First-principles data

cubic hafnium(IV) carbide (HfC) (space group Fm-3m), dissolved Sc, chemical potentials bounded by the elemental phases or spontaneous vacancy formation, competing compounds not considered by optB86b-vdW on r2SCAN geometries (remark: the same calculation in r2SCAN missed its lab check; this route is in doubt) -> equilibrium activation energy of diffusion by Hf vacancies, from its most stable site (Hf-rich) 13.32 eV, equilibrium activation energy of diffusion by Hf vacancies, from its most stable site (C-rich) 11.90 eV